Computed values

famatinite-type Cu3SbSe4, substitutional Ga impurity at the Sb site, 1 in every 4 substituted | PBEsol | substitutional energy -1.30 eV
Ca2Mg3Ga (space group R-3m), Zn substituting for Ga, 1 in 4 | r2SCAN | substitutional energy 0.41 eV
In4BiTe2 (space group I41/amd), P substituting for Te, 1 in 8 | LDA | substitutional energy 0.67 eV
Hg3Cd2Se3Te2 (space group Cm), substitutional Cl impurity at the Se site (site 3 of 3), 1 in every 9 substituted | HSE06 (remark: doubtful) | substitutional energy -0.18 eV
6R-tantalum disulfide (space group R3m), substitutional Te impurity at the S site (site 1 of 4), 1 in every 16 substituted | vdW-DF2 (remark: doubtful: it includes the strain energy of another functional's geometry) | substitutional energy 1.87 eV
SnPb4S3Se2 (space group Imm2), substitutional Ag impurity at the Pb site (site 4 of 4), 1 in every 12 substituted | PET-OMat-S (machine-learned potential) | substitutional energy 1.13 eV
YCu3Al2 (space group Cmcm), Zr substituting for Y, 1 in 4 | PET-OMat-S (machine-learned potential) | substitutional energy 0.59 eV
cubic Laves phase Co2Ti, substitutional Ta impurity at the Co site, 1 in every 16 substituted | LDA (remark: doubtful: it includes the strain energy of another functional's geometry) | substitutional energy 0.78 eV